First-principles data

* a free-standing (001) film of 6 cation layers cut from tetragonal (P42/nmc) ZrO2, indexed on a 3.6 × 3.6 × 5.2 Å cell, with 2 HF taken up on each face per 26 Å² cell: LDA on r²SCAN+rVV10 geometries (remark: not checked against measurements; it may have no barrier to the lower form; only metastable) surface energy (mean of both faces, relative to the crystal and free HF at 0 K) -0.84 J/m2, energy relative to the bulk monoclinic (P21/c) phase and free HF at 0 K -170.8 meV per cation, energy change from the bare film (per HF taken up, negative if favorable) -2.019 eV
* free-standing (010) slab of polar orthorhombic (Pca21) HfO2 with 6 cation layers, [001] polar axis, added O coverage of 1 per 26 Å² on each face, bound as peroxide: LDA on r²SCAN+rVV10 geometries (remark: not checked against measurements) surface energy (mean of both faces, relative to the crystal and free O2 at 0 K) 2.10 J/m2, energy relative to the bulk monoclinic (P21/c) phase and free O2 at 0 K 623.1 meV per cation, energy of the crystal that it was cut from relative to the bulk monoclinic (P21/c) phase 48.6 meV per cation, energy change from the bare film (per O added as a peroxide, taking up O2, negative if favorable) -0.054 eV, magnitude of the difference between its faces' vacuum levels 0.00 eV